{"compound": "Tl6ZrSi2F18", "space_group": "No. 162", "method": "r2SCAN", "computed band gap [eV]": 5.4}
{"compound": "Cs2InNbS4", "space_group": "I-42m", "method": "r²SCAN+rVV10", "net moment [μB/atom]": 0.0}
{"compound": "ScAlB4", "space_group": "Immm", "method": "r2SCAN", "width of the hyperbolic range of photon energy [eV]": 0.00, "chroma C*": 2, "lightness L*": 70, "redness a*": 0.00, "yellowness b*": -1, "least plasma energy over polarisations [eV]": 4.57}
{"compound": "CaMgGe", "space_group": "P4/nmm", "method": "r2SCAN", "computed Kane energy of the transition across the least direct gap [eV]": 0.00}